First-principles data

With r2SCAN+rVV10, we obtain for TlInSe2 (I-4m2) (no spin) a density of 6.91 g/cm^3 and a cohesive energy of 3.23 eV atom⁻¹. Experimentally, TlInSe2 (tetragonal, I4/mcm) has a density of 7.18 g/cm³ (single crystal, 293 K).
With r2SCAN+rVV10, we obtain for Rb2AgYCl6 (Fm-3m) a formation energy per atom of -2.2 eV atom⁻¹.
Calculations on NdC4SeI (P-3m1) with r²SCAN yield a V/N of 23 A^3/atom.
With r²SCAN, we obtain for Mn2CuH5 (Imm2) a calculated band gap of 0.0 eV.